RPBE//rev-vdW-DF2 predicts that SiH3SiH2 adsorbed on the Si-terminated NiSi2(111) surface pre-covered by 9.5 Cl nm⁻² (surface cell area 1.15 nm²) (remark: the same calculation in rev-vdW-DF2 missed its lab check on clean surfaces; the surface itself rearranges; the layer rearranges into a higher form than its reference, and a lower one may exist) has a formation energy relative to SiH4(g) and H2(g) of 1.86 eV and a ΔE_ads relative to the clean surface (positive = weaker adsorption) of 2.01 eV.

DFT-r2SCAN predicts that V_Si near the interface of HfO2/SiO2 on Si(110) (6.5 Å into the Si from interface 4, the lower (110) face of Si against SiO2, at a site bonded to 4 Si, Fermi level at the VBM of Si, against Si) (remark: one site in one model; not checked against measurements) has a defect formation energy E_f for q = 0 of 3.95 eV.

optB88-vdW//rev-vdW-DF2 predicts that CF2 adsorbed on Rh(100) (remark: the same calculation in rev-vdW-DF2 missed its lab check) has an E_f [HF(g)/CH4(g)/H2(g) reference] of 1.60 eV.

RPBE//rev-vdW-DF2 gives OH adsorbed on the Si-terminated NbSi2(10-12) surface pre-covered by 13.7 O nm⁻² (surface cell area 1.53 nm²) (remark: the same calculation in rev-vdW-DF2 missed its lab check on clean surfaces; the surface itself rearranges; the layer has a lower arrangement that the search missed; may include a further rebuilding of the surface) a formation energy relative to H2O(g) and H2(g) of -2.00 eV.

DFT-r2SCAN gives interstitial oxygen near the interface of amorphous Al2O3 on (-201) β-Ga2O3 (0.7 Å into the β-Ga2O3 from interface 1, bonded to 3 Ga at charge +1, bonded to 3 Ga at charge -2, Fermi level at the VBM of β-Ga2O3, against O2 molecules) (remark: one site in one model; not converged with the cell's size; its depth differs with its charge; not checked against measurements) a defect formation energy E_f for q = -2 of 6.50 eV.

RPBE//rev-vdW-DF2 gives CH2OH adsorbed on Ru(10-15) precovered with 1.2 dmbd per nm² (1.69 nm² cell, dmbd: 2,3-dimethylbutadiene) (remark: the same calculation in rev-vdW-DF2 missed its lab check on clean surfaces) an E_f [CH4(g)/H2O(g)/H2(g) reference] of 1.19 eV.

HISS predicts that substitutional zinc (Zn_Al) near the interface in an amorphous Al2O3-on-InGa3Zn2O8 stack, both layers amorphous (1.3 Å into the amorphous Al2O3 from interface 2, at a site bonded to 4 O, Fermi level at the VBM of amorphous InGa3Zn2O8, against hcp Zn and fcc Al) (remark: one site in one model; a hybrid's energy for a metal is a doubtful reference; not checked against measurements) has a defect formation energy E_f for q = +1 of 4.92 eV and a defect formation energy E_f for q = -1 of 7.94 eV.

HISS gives a C vacancy near the interface of SiO2 on the (11-20) face of 4H-SiC (2.3 Å into the 4H-SiC from interface 1, at a site bonded to 4 Si, Fermi level at the VBM of 4H-SiC, against graphite) (remark: one site in one model; involves a charge that breaks a bond of the interface's own; not checked against measurements) a defect formation energy E_f for q = -1 of 6.03 eV and a defect formation energy E_f for q = -2 of 9.61 eV.